According to binary-encounter-Bethe (BEB) theory on Hartree-Fock orbitals with an ωB97M-V threshold, gaseous ZrCl3(NMe2) (name: trichloro(dimethylamido)zirconium) (remark: not checked against measurements; Hartree-Fock's electronic state may differ from DFT's) has a Maxwellian electron-impact ionization rate coefficient at Te = 2 eV of 3.5e-16 m³/s, a Maxwellian electron-impact ionization rate coefficient at Te = 3 eV of 3.2e-15 m³/s, a Maxwellian electron-impact ionization rate coefficient at Te = 5 eV of 2.3e-14 m³/s and a Maxwellian electron-impact ionization rate coefficient at Te = 10 eV of 1.3e-13 m³/s. According to binary-encounter-Bethe (BEB) theory on Hartree-Fock orbitals with an ωB97M-V threshold, gaseous MoSCl4 (name: tetrachlorosulfidomolybdenum) (remark: not checked against measurements; Hartree-Fock's electronic state may differ from DFT's) has a Maxwellian electron-impact ionization rate coefficient at Te = 2 eV of 3.6e-16 m³/s, a Maxwellian electron-impact ionization rate coefficient at Te = 3 eV of 3.4e-15 m³/s, a Maxwellian electron-impact ionization rate coefficient at Te = 5 eV of 2.5e-14 m³/s and a Maxwellian electron-impact ionization rate coefficient at Te = 10 eV of 1.3e-13 m³/s. At the binary-encounter-Bethe (BEB) theory on Hartree-Fock orbitals with an ωB97M-V threshold level, gaseous SMe (name: methanethiyl radical) (remark: not checked against measurements) shows a Maxwellian electron-impact ionization rate coefficient at Te = 2 eV of 2.4e-16 m³/s, a Maxwellian electron-impact ionization rate coefficient at Te = 3 eV of 1.7e-15 m³/s, a Maxwellian electron-impact ionization rate coefficient at Te = 5 eV of 1e-14 m³/s and a Maxwellian electron-impact ionization rate coefficient at Te = 10 eV of 5e-14 m³/s. According to binary-encounter-Bethe (BEB) theory on Hartree-Fock orbitals with an ωB97M-V threshold, gaseous Ti(OMe)4 (name: tetramethoxotitanium) (remark: not checked against measurements; Hartree-Fock's electronic state may differ from DFT's) has a Maxwellian electron-impact ionization rate coefficient at Te = 2 eV of 3.2e-16 m³/s, a Maxwellian electron-impact ionization rate coefficient at Te = 3 eV of 2.8e-15 m³/s, a Maxwellian electron-impact ionization rate coefficient at Te = 5 eV of 2e-14 m³/s and a Maxwellian electron-impact ionization rate coefficient at Te = 10 eV of 1.2e-13 m³/s. At the binary-encounter-Bethe (BEB) theory on Hartree-Fock orbitals with an ωB97M-V threshold level, gaseous RuI(CO) (name: carbonyliodoruthenium) (remark: not checked against measurements; Hartree-Fock's electronic state may differ from DFT's; a ground state's spin is unsure) shows a Maxwellian electron-impact ionization rate coefficient at Te = 2 eV of 9.2e-16 m³/s, a Maxwellian electron-impact ionization rate coefficient at Te = 3 eV of 5.6e-15 m³/s, a Maxwellian electron-impact ionization rate coefficient at Te = 5 eV of 2.8e-14 m³/s and a Maxwellian electron-impact ionization rate coefficient at Te = 10 eV of 1.1e-13 m³/s. At the binary-encounter-Bethe (BEB) theory on Hartree-Fock orbitals with an ωB97M-V threshold level, gaseous NbO2Br (name: bromodioxoniobium) (remark: not checked against measurements; Hartree-Fock's electronic state may differ from DFT's) shows a Maxwellian electron-impact ionization rate coefficient at Te = 2 eV of 1.6e-16 m³/s, a Maxwellian electron-impact ionization rate coefficient at Te = 3 eV of 1.6e-15 m³/s, a Maxwellian electron-impact ionization rate coefficient at Te = 5 eV of 1.2e-14 m³/s and a Maxwellian electron-impact ionization rate coefficient at Te = 10 eV of 6.7e-14 m³/s. At the binary-encounter-Bethe (BEB) theory on Hartree-Fock orbitals with an ωB97M-V threshold level, gaseous SiCl(OSiH3) (name: chloro(siloxo)silicon) (remark: not checked against measurements) shows a Maxwellian electron-impact ionization rate coefficient at Te = 2 eV of 2.5e-16 m³/s, a Maxwellian electron-impact ionization rate coefficient at Te = 3 eV of 2.2e-15 m³/s, a Maxwellian electron-impact ionization rate coefficient at Te = 5 eV of 1.5e-14 m³/s and a Maxwellian electron-impact ionization rate coefficient at Te = 10 eV of 7.9e-14 m³/s. At the binary-encounter-Bethe (BEB) theory on Hartree-Fock orbitals with an ωB97M-V threshold level, gaseous Al(SiMe3)Cl (name: chloro(trimethylsilyl)aluminium) (remark: not checked against measurements) shows a Maxwellian electron-impact ionization rate coefficient at Te = 2 eV of 1.1e-15 m³/s, a Maxwellian electron-impact ionization rate coefficient at Te = 3 eV of 6.2e-15 m³/s, a Maxwellian electron-impact ionization rate coefficient at Te = 5 eV of 3.2e-14 m³/s and a Maxwellian electron-impact ionization rate coefficient at Te = 10 eV of 1.5e-13 m³/s. At the binary-encounter-Bethe (BEB) theory on Hartree-Fock orbitals with an ωB97M-V threshold level, gaseous ZnF (name: zinc monofluoride) (remark: not checked against measurements) shows a Maxwellian electron-impact ionization rate coefficient at Te = 2 eV of 1.1e-16 m³/s, a Maxwellian electron-impact ionization rate coefficient at Te = 3 eV of 8.1e-16 m³/s, a Maxwellian electron-impact ionization rate coefficient at Te = 5 eV of 4.8e-15 m³/s and a Maxwellian electron-impact ionization rate coefficient at Te = 10 eV of 2.4e-14 m³/s. At the binary-encounter-Bethe (BEB) theory on Hartree-Fock orbitals with an ωB97M-V threshold level, gaseous NbCl4(NHMe) (name: tetrachloro(methylamido)niobium) (remark: not checked against measurements; Hartree-Fock's electronic state may differ from DFT's) shows a Maxwellian electron-impact ionization rate coefficient at Te = 2 eV of 3e-16 m³/s, a Maxwellian electron-impact ionization rate coefficient at Te = 3 eV of 3e-15 m³/s, a Maxwellian electron-impact ionization rate coefficient at Te = 5 eV of 2.3e-14 m³/s and a Maxwellian electron-impact ionization rate coefficient at Te = 10 eV of 1.3e-13 m³/s. At the binary-encounter-Bethe (BEB) theory on Hartree-Fock orbitals with an ωB97M-V threshold level, gaseous Cu(CO) (name: carbonylcopper) (remark: not checked against measurements; Hartree-Fock's electronic state may differ from DFT's) shows a Maxwellian electron-impact ionization rate coefficient at Te = 2 eV of 9e-16 m³/s, a Maxwellian electron-impact ionization rate coefficient at Te = 3 eV of 3.7e-15 m³/s, a Maxwellian electron-impact ionization rate coefficient at Te = 5 eV of 1.4e-14 m³/s and a Maxwellian electron-impact ionization rate coefficient at Te = 10 eV of 4.9e-14 m³/s. At the binary-encounter-Bethe (BEB) theory on Hartree-Fock orbitals with an ωB97M-V threshold level, gaseous ZrH2F2 (name: difluorodihydridozirconium) (remark: not checked against measurements; Hartree-Fock's electronic state may differ from DFT's) shows a Maxwellian electron-impact ionization rate coefficient at Te = 2 eV of 9.2e-17 m³/s, a Maxwellian electron-impact ionization rate coefficient at Te = 3 eV of 9e-16 m³/s, a Maxwellian electron-impact ionization rate coefficient at Te = 5 eV of 6.7e-15 m³/s and a Maxwellian electron-impact ionization rate coefficient at Te = 10 eV of 3.9e-14 m³/s.